* Ba2S3 (110) surface (I4_1md), slab thickness = 4.3 Å: HSE06 theoretical lowest direct bandgap 2.790 eV